Task: estimate the r²SCAN+rVV10 result for the 3C-Ag(100)/tetragonal SrS₂(112) interface (remark: this method failed a lab check: work of separation).
Answer: work of separation 0.936 J/m²

Task: estimate the r²SCAN+rVV10 result for F-43m ZnS(110) on R-3m RbLaO2(10-14).
Answer: work of separation 0.672 J/m², shortest distance across 1.91 Å and interface dipole 2.15 eV

Task: estimate the r²SCAN+rVV10 result for the rhombohedral La₄Ti₃O₁₂(0001)/orthorhombic LaFeO₃(110) interface.
Answer: work of separation 1.65 J/m², shortest distance across 2.19 Å and interface dipole -0.540 eV

Q: What does r²SCAN+rVV10 give for the hexagonal WSe₂(0001)/cubic GeTe(111) interface?
A: The work of separation is 0.317 J/m², the shortest distance across is 3.20 Å and the interface dipole is -0.137 eV.